DFT results

[HSE06-D3//r2SCAN+rVV10] SiH3(NEt2) adsorbed on amorphous Al2O3 with 7.2 OH per nm², adsorbed without dissociation, 0.90/nm² (remark: not checked against measurements; one small patch, and a learned potential made the glass; the surface is metastable, as it has a lower form): energy of adsorption, negative when adsorption is favorable = -1.23 eV
[RPBE-D3//r2SCAN+rVV10] SiH2Cl2 adsorbed on a bare Si0.5Ge0.5(100) slab, p(2×2), dimers buckled, adsorbed without dissociation, 0.82/nm² (remark: the same calculation in r2SCAN+rVV10 missed its lab check; one random arrangement of the alloy; at best metastable, as a reacted form is lower in r2SCAN+rVV10): energy of adsorption, negative when adsorption is favorable = -0.35 eV
[RPBE] atomic bromine on the bare Cu(111) surface, areal density of adsorbates: 1.14 nm⁻² (remark: the same calculation in r2SCAN+rVV10 missed its lab check): energy of adsorption, negative when adsorption is favorable = -2.60 eV, E(adsorbate/surface) − E(surface) − ½E(Br2) = -1.49 eV
[r2SCAN+rVV10] H2S on clean β-Si3N4(0001), adsorbed without dissociation, 0.67/nm² (remark: not checked against measurements; the surface is metastable, as it has a lower form; at best metastable, as a reacted form is lower in r2SCAN+rVV10): energy of adsorption, negative when adsorption is favorable = -1.53 eV
[rev-vdW-DF2] RuCp2 adsorbed on Ru(0001) precovered with 5.0 O per nm², 1.59 nm² cell (remark: this method missed its lab check on clean surfaces): E_ad (negative = bound) = -1.03 eV, change in adsorption energy relative to the clean surface (positive = weaker binding) = 0.11 eV
[rev-vdW-DF2] CH3CH2CH2CH3(ads) on Si-terminated TiSi2(111), C54 phase (remark: this method missed its lab check): E_ad (negative = bound) = -0.37 eV, ΔE_f [CH4(g)/H2(g) reference] = 1.58 eV
[HSE06-D3//r2SCAN+rVV10] H2O on amorphous Si2N2O with 1.7 NH2/nm², 3.4 OH/nm² and 3.4 NH/nm², adsorbed without dissociation, 0.85/nm² (remark: not checked against measurements; one small patch, and a learned potential made the glass; the surface is metastable, as it has a lower form): energy of adsorption, negative when adsorption is favorable = -0.86 eV
[RPBE//rev-vdW-DF2] CH3OH/CoSi(100) with mixed Co/Si termination (remark: the same calculation in rev-vdW-DF2 missed its lab check): E_ad (negative = bound) = -0.27 eV, formation energy E_f with respect to gaseous CH4, H2O and H2 = 1.02 eV
[ωB97M-V//r2SCAN+rVV10] Hf(NEtMe)4 adsorbed on α-cristobalite SiO2(101) with 2.4 OSiMe3 and 2.4 OH per nm², adsorbed without dissociation, 0.61/nm² (remark: not checked against measurements; one of several forms of this termination): energy of adsorption, negative when adsorption is favorable = -0.86 eV
[RPBE//rev-vdW-DF2] NO adsorbed on Ru/Si-terminated CsCl-type RuSi(110) (remark: the same calculation in rev-vdW-DF2 missed its lab check): E_ad (negative = bound) = -1.58 eV, formation energy E_f with respect to gaseous NH3, H2O and H2 = 2.51 eV
[RPBE-D3//r2SCAN+rVV10] atomic F adsorbed on bare bixbyite In2O3(111), areal density of adsorbates: 0.56 nm⁻² (remark: not checked against measurements): energy of adsorption, negative when adsorption is favorable = -2.61 eV, E(adsorbate/surface) − E(surface) − ½E(F2) = -1.63 eV
[r2SCAN+rVV10] SiH4 on a TiN(111) slab whose next N layer is fully exchanged for F, adsorbed without dissociation, 1.08/nm² (remark: not checked against measurements; an idealized termination): energy of adsorption, negative when adsorption is favorable = -0.19 eV
[optB88-vdW//rev-vdW-DF2] Mo(PhEt)2 adsorbed on Mo(110) precovered with 9.1 H per nm², 1.75 nm² cell, PhEt: ethylbenzene (remark: the same calculation in rev-vdW-DF2 missed its lab check on clean surfaces): E_ad (negative = bound) = -1.82 eV, change in adsorption energy relative to the clean surface (positive = weaker binding) = 0.28 eV
[r2SCAN+rVV10//rev-vdW-DF2] C2H6 adsorbed on Al/Sc-terminated Al3Sc(111) (remark: the same calculation in rev-vdW-DF2 missed its lab check): E_ad (negative = bound) = -0.31 eV, ΔE_f [CH4(g)/H2(g) reference] = 0.49 eV
[r2SCAN+rVV10] adsorbed HCHO on clean CoSi2(111) with a Si–Co–Si triple layer as the outermost layer, adsorbed without dissociation, 0.91/nm² (remark: not checked against measurements): energy of adsorption, negative when adsorption is favorable = -1.60 eV
[r2SCAN+rVV10//rev-vdW-DF2] CH2CCHCCH/NiAl(110) with mixed Al/Ni termination (remark: the same calculation in rev-vdW-DF2 missed its lab check): E_ad (negative = bound) = -3.47 eV, ΔE_f [CH4(g)/H2(g) reference] = 6.87 eV
[rev-vdW-DF2] WF4 surface species on an WSi2(112) slab (tetragonal, Si-terminated) (remark: this method missed its lab check; some starts fell apart, so it may be short-lived): E_ad (negative = bound) = -2.55 eV, formation energy relative to W(s), HF(g) and H2(g) = -2.25 eV
[ωB97M-V//r2SCAN+rVV10] SiH3(NMe2) adsorbed on bare monoclinic HfO2(-111), adsorbed without dissociation, 0.76/nm² (remark: not checked against measurements): energy of adsorption, negative when adsorption is favorable = -1.90 eV
[rev-vdW-DF2] enol of 2,4-pentanedione on the clean tungsten (110) surface, adsorbed without dissociation, 0.88/nm² (remark: the same calculation in r2SCAN+rVV10 missed its lab check): energy of adsorption, negative when adsorption is favorable = -2.65 eV
[r2SCAN+rVV10] ClF3 adsorbed on bare anatase TiO2(101), coverage 0.86 per nm², intact (remark: not checked against measurements; at best metastable, as a reacted form is lower in r2SCAN+rVV10): energy of adsorption, negative when adsorption is favorable = -1.21 eV
[optB88-vdW//rev-vdW-DF2] SiCl3I on the Si-terminated (10-12) surface of TaSi2 (remark: the same calculation in rev-vdW-DF2 missed its lab check): E_ad (negative = bound) = -0.61 eV, formation energy with HCl(g), SiH4(g), HI(g) and H2(g) as reference species = -3.70 eV
[ωB97M-V//r2SCAN+rVV10] TiCl4 on hydroxylated m-ZrO2(-111) (2.3 terminal OH, 2.3 bridging OH, 2.3 H2O per nm²), adsorbed without dissociation, 0.75/nm² (remark: not checked against measurements; partly dissociated, with a bond stretched by over 18%; a bond of the surface opens): energy of adsorption, negative when adsorption is favorable = -2.50 eV
[r2SCAN+rVV10] BF3 adsorbed on 4H-SiC(0001), with one H on each top Si atom, coverage 1.02 per nm², intact (remark: not checked against measurements): energy of adsorption, negative when adsorption is favorable = -0.18 eV
[r2SCAN+rVV10//rev-vdW-DF2] PtF3* on Si-terminated PtSi(011) (setting with b < a < c) (remark: the same calculation in rev-vdW-DF2 missed its lab check; some starts fell apart, so it may be short-lived): E_ad (negative = bound) = -5.74 eV, formation energy relative to Pt(s), HF(g) and H2(g) = 0.19 eV
[RPA@PBEsol//r2SCAN+rVV10] RuCp2 adsorbed on Si(100)-(2×1), with one Cl on each dimer atom, coverage 0.85 per nm², intact (remark: not checked against measurements): energy of adsorption, negative when adsorption is favorable = -0.43 eV
[rev-vdW-DF2] CH3 adsorbed on Ir(111) precovered with 7.8 CH per nm², 1.03 nm² cell (remark: this method missed its lab check on clean surfaces): E_ad (negative = bound) = -2.01 eV, change in adsorption energy relative to the clean surface (positive = weaker binding) = 0.21 eV
[optB88-vdW//rev-vdW-DF2] adsorbed N2 on Rh(111) (remark: the same calculation in rev-vdW-DF2 missed its lab check): E_ad (negative = bound) = -0.63 eV, ΔE_f [NH3(g)/H2(g) reference] = 0.92 eV
[RPBE//rev-vdW-DF2] Al(C2H5)F2/CoAl(110) with mixed Al/Co termination (remark: the same calculation in rev-vdW-DF2 missed its lab check): E_ad (negative = bound) = -0.92 eV, E_f (vs. Al(s), CH4(g), HF(g), H2(g)) = -1.87 eV
[rev-vdW-DF2] Al(C2H5)3 adsorbed on Al-terminated RuAl(100) precovered with 1.9 tmm per nm², 1.07 nm² cell, tmm: trimethylenemethane (remark: this method missed its lab check on clean surfaces): E_ad (negative = bound) = -1.64 eV, change in adsorption energy relative to the clean surface (positive = weaker binding) = 0.05 eV
[ωB97M-V//r2SCAN+rVV10] SiH3(NMe2) adsorbed on diamond(100)-(2×1), with one H on each dimer atom, adsorbed without dissociation, 0.99/nm² (remark: not checked against measurements): energy of adsorption, negative when adsorption is favorable = -0.49 eV
[optB88-vdW//rev-vdW-DF2] I2 adsorbed on Si-terminated MnP-type RhSi(011) (axes b < a < c) (remark: the same calculation in rev-vdW-DF2 missed its lab check; some starts fell apart, so it may be short-lived): E_ad (negative = bound) = -1.20 eV, ΔE_f [HI(g)/H2(g) reference] = -1.25 eV
[optB88-vdW//rev-vdW-DF2] SiBr2 adsorbed on Si-terminated tetragonal MoSi2(112) (remark: the same calculation in rev-vdW-DF2 missed its lab check): E_ad (negative = bound) = -2.19 eV, formation energy E_f with respect to gaseous HBr, SiH4 and H2 = -2.46 eV